Within PET-OMat-S (machine-learned potential), Sc6S5 in C2/m is found to have an average volume per atom of 18.8 Å³ per atom.
Within r2SCAN meta-GGA, orthorhombic BeCdSi2P4 in Ama2, No. 40 is found to have an average volume per atom of 19.2 Å³ per atom.